tetragonal Ba5Dy8Zn4O21 (barium dysprosium zinc oxide) in I4/m / r²SCAN / highest polar longitudinal frequency 602 cm-1
orthorhombic Ag2GeS4Sr in I222 / r²SCAN / highest polar longitudinal frequency 408 cm-1
tetragonal Ba2BrInO3 in P4/nmm / r²SCAN / highest polar longitudinal frequency 619 cm-1
rhombohedral ClCu3S3Te in R3m / r²SCAN / highest polar longitudinal frequency 354 cm-1
monoclinic neodymium hydroxychloride in P2_1/m / r²SCAN / highest polar longitudinal frequency 3770 cm-1
monoclinic HLiO3PTl in C2 / r2SCAN and r2SCAN+rVV10 / highest polar longitudinal frequency 2353 cm-1
Ag3AuO2 in R-3m / r²SCAN / highest polar longitudinal frequency 591 cm-1
orthorhombic ordered Cd0.25Zn0.75Se in Amm2 / r2SCAN and r2SCAN+rVV10 / highest polar longitudinal frequency 244 cm-1
chalcopyrite-type zinc germanium phosphide / r²SCAN / highest polar longitudinal frequency 401 cm-1
monoclinic BaIn2O14P4 in C2/c / r²SCAN / highest polar longitudinal frequency 1243 cm-1
tetragonal NiRhNbO6 (nickel rhodium niobium oxide) in P4_2nm / r2SCAN+U and HSE06 / highest polar longitudinal frequency 798 cm-1
tetragonal KLaNaO5Ta in P4/nmm / r²SCAN / highest polar longitudinal frequency 856 cm-1
SrAl2Se2S2 in Cccm / r2SCAN and r2SCAN+rVV10 / highest polar longitudinal frequency 487 cm-1
BiCuW2O8 in P-1 / r²SCAN / highest polar longitudinal frequency 889 cm-1
orthorhombic Cd2BeO3 (cadmium beryllium oxide) in Cmc2_1 / r²SCAN / highest polar longitudinal frequency 823 cm-1
rhombohedral MoSTe in R3m / r2SCAN and r2SCAN+rVV10 / highest polar longitudinal frequency 417 cm-1
Ag2MnF6 in P-3 / r2SCAN+U and HSE06 / highest polar longitudinal frequency 659 cm-1
rhombohedral GeO24P6Ta3 in R3 / PBEsol+U / highest polar longitudinal frequency 1230 cm-1
PrAlO3 in R-3c / r²SCAN / highest polar longitudinal frequency 741 cm-1
CaBiBS4 in C2/m / r2SCAN and r2SCAN+rVV10 / highest polar longitudinal frequency 917 cm-1
Li5AlO4 in Pmmn / r²SCAN / highest polar longitudinal frequency 856 cm-1
orthorhombic zirconium triselenide in Cmcm / r2SCAN and r2SCAN+rVV10 / highest polar longitudinal frequency 303 cm-1
monoclinic AsPSnZn in Cc / r²SCAN / highest polar longitudinal frequency 344 cm-1
monoclinic KS3 (potassium sulfide) in P2_1/c / r2SCAN and r2SCAN+rVV10 / highest polar longitudinal frequency 511 cm-1
orthorhombic MgScInS4 (magnesium scandium indium sulfide) in Imma / r²SCAN / highest polar longitudinal frequency 404 cm-1
trigonal BaFeO6Te in P312 / r2SCAN+U and HSE06 / highest polar longitudinal frequency 697 cm-1
Cu3Ni(OH)6Cl2 in R-3m / r2SCAN+U and HSE06 / highest polar longitudinal frequency 3526 cm-1
rhombohedral ordered Ba0.8Ca0.2Te in R-3m / r2SCAN and r2SCAN+rVV10 / highest polar longitudinal frequency 194 cm-1
monoclinic Al2CaO6Si in C2 / r²SCAN / highest polar longitudinal frequency 1074 cm-1
orthorhombic BaSm2NiO5 (barium samarium nickel oxide) in Immm / r2SCAN+U and HSE06 / highest polar longitudinal frequency 759 cm-1
Ti7O13 in P-1 / r2SCAN+U and HSE06 / highest polar longitudinal frequency 847 cm-1
orthorhombic Mg3MnTe4 (magnesium manganese telluride) in Pmn2_1 / r2SCAN+rVV10 and HSE06 / highest polar longitudinal frequency 286 cm-1